{"formula": "Cd3In2GeO8", "sg": "#8", "case": "(001)-plane biaxial strain: -1.5%, cell clamped out of plane", "xc": "GGA-PBEsol", "mean biaxial stress (tension positive) [GPa]": -4.944}
{"formula": "TiNbGa2", "sg": "#47", "case": "(001) plane strained biaxially by -1.5%", "xc": "GGA-PBEsol", "remark": "doubtful", "mean biaxial stress (tension positive) [GPa]": -4.261}
{"formula": "WTeMo2O12", "sg": "#8", "case": "(001)-plane biaxial strain: -1.5%, cell clamped out of plane", "xc": "GGA-PBEsol", "mean biaxial stress (tension positive) [GPa]": -7.317}
{"formula": "ZrNb5N6", "sg": "#155", "case": "(10-10) plane strained biaxially by +3%", "xc": "r²SCAN", "mean biaxial stress (tension positive) [GPa]": 17.72}
{"formula": "AuAgSn8", "sg": "#21", "case": "(001) plane strained biaxially by -1.5%", "xc": "GGA-PBEsol", "mean biaxial stress (tension positive) [GPa]": -1.504}
{"formula": "ordered W0.75Mo0.25O3", "sg": "#25", "case": "(001) plane strained biaxially by -2.4%", "xc": "GGA-PBE", "mean biaxial stress (tension positive) [GPa]": -8.625}
{"formula": "KCuTiN2", "sg": "P-4m2", "case": "+1% biaxial strain in the (001) plane, other dimensions held", "xc": "LDA", "remark": "doubtful", "mean biaxial stress (tension positive) [GPa]": 2.920}
{"formula": "NbPt3S6Se2", "sg": "#10", "case": "(100) plane strained biaxially by -1%", "xc": "PBE+D3(BJ)", "mean biaxial stress (tension positive) [GPa]": -1.342}
{"formula": "ordered Hf0.5Ti0.5O2", "sg": "#31", "case": "(010) plane strained biaxially by -3.6%", "xc": "GGA-PBEsol", "mean biaxial stress (tension positive) [GPa]": -5.283}
{"formula": "Ag3Cu2In", "sg": "P-6m2", "case": "-1.5% biaxial strain in the (0001) plane", "xc": "GGA-PBE", "mean biaxial stress (tension positive) [GPa]": -2.701}
{"formula": "InSn", "sg": "#67", "case": "(100) plane strained biaxially by -4.5%", "xc": "GGA-PBE", "mean biaxial stress (tension positive) [GPa]": -0.366}
{"formula": "zinc-blende ZnS", "case": "(001) plane strained biaxially by +2.4%", "xc": "LDA", "remark": "doubtful", "mean biaxial stress (tension positive) [GPa]": 2.074}
{"formula": "W2MoO9", "sg": "#65", "case": "(010) plane strained biaxially by -1.5%", "xc": "GGA-PBEsol", "mean biaxial stress (tension positive) [GPa]": -7.881}
{"formula": "hexagonal GdCu5", "case": "(0001) plane strained biaxially by +1%", "xc": "MACE-MPA-0 (machine-learned potential)", "mean biaxial stress (tension positive) [GPa]": 1.651}
{"formula": "Ge2Ga2Te5", "sg": "#164", "case": "(0001) plane strained biaxially by -2%", "xc": "rev-vdW-DF2", "mean biaxial stress (tension positive) [GPa]": -1.638}
{"formula": "BaPbSn2O6", "sg": "#123", "case": "(001)-plane biaxial strain: +1.6%, cell clamped out of plane", "xc": "GGA-PBE", "mean biaxial stress (tension positive) [GPa]": 4.845}
{"formula": "Ga3AsSb2", "sg": "#119", "case": "(001) plane strained biaxially by +1.5%", "xc": "GGA-PBEsol", "mean biaxial stress (tension positive) [GPa]": 1.247}
{"formula": "SiGe15", "sg": "P3m1", "case": "+2% biaxial strain in the (0001) plane, other dimensions held", "xc": "GGA-PBEsol", "mean biaxial stress (tension positive) [GPa]": 3.100}
{"formula": "CaMnSe3", "sg": "#87", "case": "(110) plane strained biaxially by -0.75%", "xc": "GGA-PBE", "remark": "not the ground state", "mean biaxial stress (tension positive) [GPa]": -0.918}
{"formula": "CdSnO3", "sg": "R32", "case": "+1.6% biaxial strain in the (11-20) plane, other dimensions held", "xc": "GGA-PBEsol", "mean biaxial stress (tension positive) [GPa]": 4.810}
{"formula": "Ag3Cu2Cl5", "sg": "#12", "case": "(010)-plane biaxial strain: -3%, cell clamped out of plane", "xc": "GGA-PBEsol", "remark": "doubtful", "mean biaxial stress (tension positive) [GPa]": -1.862}
{"formula": "silicon dioxide", "sg": "#5", "case": "(001)-plane biaxial strain: +2%, cell clamped out of plane", "xc": "GGA-PBE", "mean biaxial stress (tension positive) [GPa]": 2.878}
{"formula": "ordered In0.4Ga0.6Sb", "sg": "#119", "case": "(001) plane strained biaxially by +1.6%", "xc": "GGA-PBEsol", "mean biaxial stress (tension positive) [GPa]": 1.025}
{"formula": "Li2CuTeS3I", "sg": "#8", "case": "(010) plane strained biaxially by +2%", "xc": "GGA-PBE", "remark": "doubtful", "mean biaxial stress (tension positive) [GPa]": 0.875}
{"formula": "PAsO4", "sg": "#62", "case": "(100) plane strained biaxially by -3%", "xc": "r2SCAN+D3(BJ)", "mean biaxial stress (tension positive) [GPa]": -5.280}
{"formula": "LuGaO3", "sg": "P3m1", "case": "-3.6% biaxial strain in the (0001) plane, other dimensions held", "xc": "GGA-PBEsol", "remark": "doubtful", "mean biaxial stress (tension positive) [GPa]": -18.02}
{"formula": "ordered W0.5Mo0.5O3", "sg": "#74", "case": "(001)-plane biaxial strain: +3%, cell clamped out of plane", "xc": "r²SCAN", "mean biaxial stress (tension positive) [GPa]": 13.82}
{"formula": "ordered In1.5Ga0.5O3", "sg": "#146", "case": "(0001)-plane biaxial strain: +2.4%, cell clamped out of plane", "xc": "GGA-PBE", "mean biaxial stress (tension positive) [GPa]": 8.840}
{"formula": "tungsten trisulphide", "sg": "#221", "case": "(001) plane strained biaxially by +3%", "xc": "r²SCAN", "mean biaxial stress (tension positive) [GPa]": 6.128}
{"formula": "Ag11CuSn4", "sg": "#25", "case": "(001) plane strained biaxially by -2.4%", "xc": "GGA-PBE", "mean biaxial stress (tension positive) [GPa]": -2.859}
{"formula": "Sn2GeTe3", "sg": "#164", "case": "(11-20) plane strained biaxially by -1%", "xc": "r²SCAN", "mean biaxial stress (tension positive) [GPa]": -1.062}
{"formula": "ordered W0.5Mo0.5Te2", "sg": "#187", "case": "(0001) plane strained biaxially by -1.6%", "xc": "rev-vdW-DF2", "mean biaxial stress (tension positive) [GPa]": -2.541}